At the DFT-PBEsol level, a neutral hafnium-on-barium antisite (Hf<sub>Ba</sub>) in BaHfAs<sub>2</sub> in No. 166 (28 atoms per supercell) shows a density of electronic states g(E) within roughly 0.4 eV on either side of the Fermi level of 0.268 states/eV per atom.
According to DFT-r2SCAN, WPt3CuAg in I4/mmm has a spectral reflectance at 589 nm of 58.12 %, a refractive index n (λ = 589 nm) of 2.914, a k (589 nm) of 3.537, a refractive index n (λ = 193 nm) of 1.389 and a k (193 nm) of 1.899.
According to DFT-r2SCAN, Zr substituting for V (12-fold site) in V3Mo3B4 in C2 (1 in 9) has a substitution energy of 1.67 eV.
According to DFT-PBEsol, Mg<sub>4</sub>Hf<sub>3</sub>ZrCu<sub>3</sub>AgIn<sub>4</sub> in No. 160 (remark: doubtful) has a density of electronic states g(E) within roughly 0.4 eV on either side of the Fermi level of 0.449 states/eV per atom.
At the PET-OMat-S (machine-learned potential) level, a (100) slab of Cs<sub>2</sub>PtHgBr<sub>6</sub> in No. 139 (7.8 Å thick) shows a surface energy γ of 0.07 J/m2.
At the optPBE-vdW level, a (001) slab of CdHfF<sub>6</sub> in No. 225 (4.2 Å thick) (remark: doubtful: it includes the strain energy of another functional's geometry) shows a surface energy γ of 0.40 J/m2.
At the rev-vdW-DF2 level, an atomically thin sheet of Ag<sub>2</sub>TeCl<sub>6</sub> in No. 148 (1 layer thick) shows an electron affinity (EA) of 4.71 eV.
At the DFT-r2SCAN level, Ge substituting for Ti in tetragonal SrTiO3 in I4/mcm (1 in 8) shows a lattice parameter along the a axis of 5.503 Å, a unit-cell parameter c of 7.795 Å, an average of the 6 shortest interatomic distances from the doping site of 1.910 Å and a relative change in mean atomic volume of -0.949 %.